Calculated properties

formula; space group; theory; shortest distance from Na to its first shell of neighbours [Å]; longest distance from Na to its first shell of neighbours [Å]
SrLiNaBr₄; Cm; HSE06 hybrid DFT; 2.790; 2.918